Calculations on PtTe (#166) with GGA-PBEsol yield a density of states within about 0.2 eV of the Fermi level of 0.473 states/eV per atom and a mean Fermi velocity of 7.758 10⁵ m/s.
Calculations on the (100) surface of rutile VO2 (P42/mnm) (9.1 Å film) with r2SCAN meta-GGA yield a density of states within about 0.2 eV of the Fermi level of 0.323 states/eV per atom, a spin polarisation near the Fermi level of 100 % and a largest spin moment on one atom of 1.111 μB.
Calculations on Hf4CN2 (I-4m2) with GGA-PBEsol yield a density of states within about 0.2 eV of the Fermi level of 0.562 states/eV per atom.
With GGA-PBE, we obtain for the (001) surface of rock-salt InN (Fm-3m) (13.9 Å film) (remark: doubtful) a density of states within about 0.2 eV of the Fermi level of 0.045 states/eV per atom.
With r2SCAN+rVV10, we obtain for the (100) surface of TaSiAs (P4/nmm) (10.4 Å film) a density of states within about 0.2 eV of the Fermi level of 0.412 states/eV per atom.
Calculations on a Hf₂CN(010) slab (#59) (4.5 Å slab) with DFT-LDA yield a density of states within about 0.2 eV of the Fermi level of 0.311 states/eV per atom.
Calculations on a thin (110)-oriented layer of TaC (ca. 8 Å thick, outermost tantalum exchanged for zirconium) with optB88-vdW yield a density of states within about 0.2 eV of the Fermi level of 0.268 states/eV per atom.
Calculations on a B2 VMn(110) slab (8.0 Å slab) with LDA (VWN) (remark: doubtful) yield a density of states within about 0.2 eV of the Fermi level of 1.056 states/eV per atom.
With DFT-LDA, we obtain for a (001) film of RuCoSi2 (about 9 Å thick) a density of states within about 0.2 eV of the Fermi level of 0.476 states/eV per atom.
With WC, we obtain for rock-salt YBi (Fm-3m) a density of states within about 0.2 eV of the Fermi level of 0.151 states/eV per atom and a mean Fermi velocity of 7.627 10⁵ m/s.
Calculations on a FeB-type ZrSi(010) slab (3.8 Å slab) with DFT-LDA yield a density of states within about 0.2 eV of the Fermi level of 0.664 states/eV per atom.
Calculations on a nanosheet of SnCuO₂ (#99) (layer count 1) with PBE+D3 (remark: doubtful) yield a density of states within about 0.2 eV of the Fermi level of 0.231 states/eV per atom.
Calculations on a ZrMoSi(110) slab (#69) (6.6 Å slab) with GGA-PBE yield a density of states within about 0.2 eV of the Fermi level of 1.124 states/eV per atom.
Calculations on the (10-10) surface of FePd (P63/mmc) (6.9 Å film) with GGA-PBEsol yield a density of states within about 0.2 eV of the Fermi level of 0.841 states/eV per atom, a spin polarisation near the Fermi level of -65.14 % and a largest spin moment on one atom of 3.012 μB.
Calculations on a ThRhAl(10-10) slab (#189) (6.1 Å slab) with GGA-PBEsol yield a density of states within about 0.2 eV of the Fermi level of 0.689 states/eV per atom.
Calculations on an ordered W₀.₅Mo₀.₅Si₂(100) slab (#12) (3.9 Å slab) with GGA-PBEsol yield a density of states within about 0.2 eV of the Fermi level of 1.128 states/eV per atom.
Calculations on CaBi₂ (#63) with revPBE+D3(BJ) yield a density of states within about 0.2 eV of the Fermi level of 0.366 states/eV per atom.
Calculations on a TiGeSb(100) slab (#129) (5.5 Å slab) with GGA-PBE yield a density of states within about 0.2 eV of the Fermi level of 0.903 states/eV per atom.
With GGA-PBEsol, we obtain for a TiMoCo(010) slab (#46) (11.7 Å slab) a density of states within about 0.2 eV of the Fermi level of 1.187 states/eV per atom.
Calculations on a TaMo(100) slab (#65) (9.7 Å slab) with GGA-PBEsol yield a density of states within about 0.2 eV of the Fermi level of 1.283 states/eV per atom.
With GGA-PBE, we obtain for an anti-CdI2-type Ti₂O(11-20) slab (5.9 Å slab) a density of states within about 0.2 eV of the Fermi level of 1.003 states/eV per atom.
With RPBE, we obtain for the (010) surface of TaW (Cmmm) (4.6 Å film) a density of states within about 0.2 eV of the Fermi level of 1.277 states/eV per atom.
With GGA-PBE, we obtain for a rutile IrO₂(100) slab (6.8 Å slab) a density of states within about 0.2 eV of the Fermi level of 0.818 states/eV per atom.
Calculations on a Ni3Sn-type Mg₀.₇₅Cd₀.₂₅(10-11) slab (11.0 Å slab) with LDA (VWN) (remark: doubtful) yield a density of states within about 0.2 eV of the Fermi level of 0.500 states/eV per atom.